Simulation summary

optB88-vdW//rev-vdW-DF2 predicts that CH3CH2OH* → CH3CHOH* + H* on Mo(110) precovered with 3.6 PF3/nm² (1.12 nm² of surface per periodic cell) (remark: not checked against measurements) has an energy of reaction with all species adsorbed separately of -0.14 eV. r²SCAN molecular dynamics gives the B PKA in BN [F-43m] (primary knock-on atom with 4 bonds to N, directed along [-1 0.15 0.55], 46° from head-on with a bonded neighbor, aimed 0.7 Å wide of the N atom 2.9 Å ahead, 184-atom system at 0 K) (remark: not checked against measurements) an E_stored (relaxed defects, E_PKA = 97.2 eV) of 15.45 eV and an E_stored (relaxed defects, E_PKA = 106 eV) of 15.45 eV. HSE06 on r²SCAN+rVV10 geometries predicts that an α-In2Se3-type monolayer of AlInSe3 (Se-Al-Se-In-Se from the bottom) (the polar form is the one with its fourfold metal below, in the reversed form with its fourfold metal above, on the polar form's lattice) (remark: not checked against measurements) has a calculated Eg of 2.18 eV. r²SCAN+rVV10 gives a single Ru adatom at an A step (with a square microfacet) of Hf(0001) (remark: this method missed its lab check on metal adatoms; the program warned about an electronic state; the slab's magnetism may be an artefact) an adatom binding energy at the foot of the step, relative to the free atom (negative if bound) of -7.715 eV. DD-PBE0 on HSE06 geometries gives the C–Na complex (C_Si–Na_i) in α-quartz SiO2 (charge 0, spin 1/2, about C1 symmetry, nucleus: Si with 4 O at 1.60 to 1.65 Å, 2.65 Å from the atom with the most spin) an atomic spin population (Voronoi partitioning) of 0.003 electrons. r²SCAN+rVV10 gives a 4-layer GaSe slab in the AbbA/CaaC/AbbA/BaaB stacking order (registry given bottom first, anions in caps) (remark: not checked against measurements) an E_VBM − E_vac (top-side vacuum, k at 0.07 of Γ→K) of -5.501 eV, a layer 1 character of the valence-band maximum (bottom layer = 1) of 14 %, a layer 2 character of the valence-band maximum (bottom layer = 1) of 36 %, a layer 3 character of the valence-band maximum (bottom layer = 1) of 36 %, a layer 4 character of the valence-band maximum (bottom layer = 1) of 14 % and a CBM energy at the Γ point referenced to the top-surface vacuum level of -3.785 eV. HSE06-D3(BJ)//r²SCAN+rVV10 predicts that the etch reaction InF3(s) + 2 THF(g) → InF3(THF)2(g) of bulk InF3 [R-3c] (remark: only r2SCAN+rVV10 has a lab check's verdict) has an overall reaction energy per removed atom of 1.17 eV. hybrid DFT (HSE06) gives an O vacancy near the HfO2/Ga-terminated GaAs(001) interface (2.3 Å into the amorphous HfO2 from interface 2, the lower cation-terminated (001) face of GaAs against HfO2, at a site bonded to 3 Hf, Fermi level at the VBM of GaAs, against O2 molecules) (remark: one site in one model; the defect moves or rebonds away from this site; not converged with the cell's size; a lower structure may be missing; not checked against measurements) an E_form(q = +2) of 1.95 eV. r²SCAN+rVV10 predicts that the reaction SnH3* + H* → SnH2* + H2(g) (elimination from an adsorbed fragment; the group's H leaves with the other site's H) at the two atoms of one dimer (Si-SnH3 and Si-H) on silicon (001)-2x1 passivated with hydrogen except at the sites involved (calculated in a cell of 2.36 square nanometers) (remark: the path's product lies well above the lowest) has a zero-point vibrational energy correction to the reaction energy with the products separated of -0.15 eV. optB88-vdW//rev-vdW-DF2 gives the elementary step H2* → 2 H* on the Al-terminated (110) surface of Al3Ti bearing 17.1 preadsorbed Al per nm² (1.4 nm² of surface per periodic cell) (remark: not checked against measurements) an energy of reaction with all species adsorbed separately of 0.15 eV. r²SCAN with semicore states predicts that an O atom (bonded to 2 In and 1 Ga at 1.79 to 2.23 Å) in amorphous In-Ga oxide (In:Ga = 1:2) (defect-free, quenched sample 4) (remark: such values missed their lab check; a learned potential made the glass) has an electric quadrupole coupling constant C_Q of the O-17 nucleus of 5.33 MHz. DFT (r2SCAN) gives a Zn atom (with a share of the trapped electrons; neighbours O at 1.94, 1.95 and 2.07 Å; nearest metal Zn at 2.42 Å; 4.34 Å from the defect) at interstitial H (charge -1; as a hydroxyl; nearest metals Zn at 2.4 Å, Zn at 2.4 Å, In at 2.6 Å, Zn at 2.7 Å and In at 2.9 Å) in amorphous In-Zn mixed oxide with a molar In-to-Zn ratio of 1:5 (remark: not checked against measurements; a learned potential made the glass; it may ionize in a larger cell; metals trap two of the electrons, and in HSE06 such forms are almost never as stable as charge +1; without the cell's charged background, about 0.2 eV higher per unit of positive charge; with the core hole its sign may differ) a Zn 1s BE shift (initial state only) vs. mean Zn BE of the defect-free film of 0.58 eV and an initial-state zinc 1s core-electron binding energy minus that of the same atom without the defect of 0.45 eV.